crystal	symmetry	method	remark	highest Γ-point phonon frequency [1/cm]
GaLiI₃	#11	r²SCAN+rVV10	without LO-TO splitting	282
GaMnGe	#129	r2SCAN meta-GGA	without LO-TO splitting	249
Au₃Rb₅O₂	#55	r²SCAN+rVV10	without LO-TO splitting	568
MgPt3(SO4)6	R3	r2SCAN meta-GGA	without LO-TO splitting	1307
CsVP2S7	C2	r2SCAN meta-GGA	without LO-TO splitting	594
CdAl4As4S	R3m	r2SCAN meta-GGA	without LO-TO splitting	456
Ni₅Ba₆O₁₅	#155	r²SCAN+U	without LO-TO splitting	653
pentaniobium trisilicide (Nb₅Si₃)	#193	r2SCAN meta-GGA	has imaginary modes; without LO-TO splitting	436
TaMgLaCaO₆	#7	r2SCAN meta-GGA	without LO-TO splitting	777
silver manganese phosphate (AgMnPO₄)	#2	r²SCAN+U	without LO-TO splitting	1118
GaRhCoMn	#216	r2SCAN meta-GGA	without LO-TO splitting	258
YSc3S6	P21/m	r2SCAN meta-GGA	without LO-TO splitting	379
IrRuMgO₆	#163	r2SCAN meta-GGA	without LO-TO splitting	673
thortveitite-type scandium pyrogermanate	#12	r2SCAN meta-GGA	without LO-TO splitting	1032
TlKO₂	#166	r2SCAN meta-GGA	without LO-TO splitting	430
IrLiF₆	#148	r2SCAN meta-GGA	without LO-TO splitting	671